Calculated properties

PBEsol+SOC predicts that RuCo2Pt5Ni2 (space group No. 10) has a net magnetization of 0.63 μ_B/atom. r2SCAN+rVV10 predicts that Fe4PtPd (space group No. 216) (ε_[001] = -1%, uniaxial) has a net magnetization of 1.98 μ_B/atom. SCAN+rVV10 predicts that L21 MnPd2In has a net magnetization of 1.09 μ_B/atom. DFT-HSE06 gives CsMnSb (space group No. 129) a net magnetization of 0.00 μ_B/atom.